DFT results

RPBE ΔSCF on r2SCAN+rVV10 geometries predicts that a surface Mo atom (bonded to O and 10 Mo, and to F of the adsorbate; 1.2 Å below the adsorbate-free surface's top heavy atom; one of 2 alike) beside reacted HF (split into F (on Mo) and H (on Mo)) on Mo(110), with half a layer of O in threefold hollows (2×1) (coverage 0.89 per nm²) (remark: its lab check passed, but had no case like this; other products may be lower) has a Mo 3d5/2 core-electron binding energy (CEBE) from EF on a scale anchored to one measured line of 228.12 eV and a ΔEB(Mo 3d5/2) relative to the substrate line of 0.22 eV.